DFT results

r²SCAN+rVV10 with HSE06 band edges gives Pt(111) on Ta3N5(110) (pseudobrookite structure) an n-SBH of 0.83 eV.